First-principles data

According to PBEsol, ordered Sc₃Ga₀.₅Al₀.₅C (P4/mmm, No. 123) (remark: doubtful: the average over energy may be far from the value at the Fermi level itself, and can even change the other way) has a density of states within about 0.4 eV of the Fermi level of 0.345 states/eV per atom. According to LDA, a neutral vacancy on the Cr sublattice (6-fold site) in a sheet of Cr₃AlO₄Cl₄ (24-atom cell, from the pure elements) (remark: doubtful: it includes the strain energy of another functional's geometry) has a formation energy of 3.27 eV. At the EAM (force field) level, a γ-TiAl(110) slab (9.9 Å film) shows a surface energy of 1.18 J/m². At the PBE level, Sn-site Bi (site 2 of 2) in TiSn₃Se₈ (P3̄m1, No. 164) (1 in 9) (remark: doubtful: it includes the strain energy of another functional's geometry) shows a substitution energy of 0.84 eV.